Compound & Case & Functional & Remark & Vertical photoionisation energy for hole release from charge state +1 [eV] \\
\hline
m-HfO$_2$ & substitutional Li impurity at the Hf site (LiHf), total magnetic moment 2 μB for q = +1 and 1 μB for q = 0 & DFT (r2SCAN) & the same atoms are lower as another defect; one charge would lose its carrier to a band; the host also self-traps holes; such energies were too low in their lab check & 0.99 \\